First-principles data

## amorphous GaZnO_x (Ga/Zn = 5/1), Zn atom (with a share of the trapped electrons; neighbours O at 1.91, 1.99 and 2.16 Å; nearest metal Ga at 2.34 Å; 2.56 Å from the defect) at interstitial H (charge -1; as a hydroxyl; nearest metals Zn at 2.5 Å, Ga at 2.5 Å, Zn at 2.6 Å, Ga at 2.8 Å and Ga at 3.0 Å)
r2SCAN results
remark: a learned potential made the glass; metals trap two of the electrons
gain of s electrons in the atom's sphere (relative to the same atom without the defect): 0.11

## amorphous In-Ga-Zn oxide (In:Ga:Zn = 1:1:2), In atom (with a share of the trapped electrons; neighbours O at 2.10, 2.20 and 2.21 Å; nearest metal In at 2.86 Å; 1.7 Å from the defect) at an O vacancy with one H 3.1 Å away (charge -1; as H on metal; the missing O was bonded to 1 In, 1 Ga and 2 Zn; the metals nearest to the vacant site are In at 1.7 Å, In at 2.1 Å, Zn at 2.2 Å, Ga at 2.7 Å and Zn at 3.2 Å)
r2SCAN results
remark: a learned potential made the glass; metals trap two of the electrons, and in HSE06 such forms are almost never as stable as charge +1; includes a lasting rearrangement of the glass
gain of s electrons in the atom's sphere (relative to the same atom without the defect): 0.13

## amorphous oxide with a metal composition of In:Ga:Zn = 3:1:1, Zn atom (with a share of the trapped electrons; neighbours O at 1.98, 1.99 and 2.04 Å; nearest metal In at 2.57 Å; 1.54 Å from the defect) at an O vacancy (charge 0; the missing O was bonded to 2 In and 2 Zn; nearest metals Zn at 1.5 Å, In at 1.9 Å, In at 2.3 Å, Zn at 2.3 Å and Zn at 3.5 Å)
r2SCAN results
remark: a learned potential made the glass; it may ionize in a larger cell
gain of s electrons in the atom's sphere (relative to the same atom without the defect): 0.05

## amorphous InZnO_x (In/Zn = 2/1), In atom (with a share of the trapped electrons; neighbours O at 2.13, 2.15, 2.18 and 2.20 Å; nearest metal In at 2.81 Å; 4.08 Å from the defect) at interstitial H (charge -1; as a hydroxyl; nearest metals In at 2.4 Å, In at 2.5 Å, In at 2.6 Å, Zn at 2.6 Å and In at 2.9 Å)
r2SCAN results
remark: a learned potential made the glass; the structure isn't a minimum in HSE06; it may ionize in a larger cell; metals trap two of the electrons, and in HSE06 such forms are almost never as stable as charge +1; includes a lasting rearrangement of the glass
gain of s electrons in the atom's sphere (relative to the same atom without the defect): 0.10